DFT results

DFT-PBEsol run on GeSiO4 (C2221), (112) surface (remark: may be polar) finished: surface energy per unit area = 1.44 J m⁻²
DFT-r2SCAN run on Ir2Ga (P2/m, #10), (0 0 1) surface plane finished: surface energy per unit area = 1.73 J m⁻²
DFT-r2SCAN run on NbN (P-62m, #189), (11-22) surface plane finished: surface energy per unit area = 2.54 J m⁻²
r2SCAN+rVV10 run on Al2(TeO3)3 (P63/m), (11-22) surface finished: surface energy per unit area = 0.52 J m⁻²
DFT-r2SCAN run on Ta7WSi16 (F222, #22), (3 1 5) surface plane finished: surface energy per unit area = 2.04 J m⁻²
DFT-PBEsol run on MgSc2O4 (Fd-3m, #227), (3 1 0) surface plane finished: surface energy per unit area = 1.48 J m⁻²
DFT-r2SCAN run on NbV3C2 (Imma, #74), (0 3 1) surface plane finished: surface energy per unit area = 2.85 J m⁻²
DFT-r2SCAN run on Zr6ON2 (Pnnm), (111) surface finished: surface energy per unit area = 2.01 J m⁻²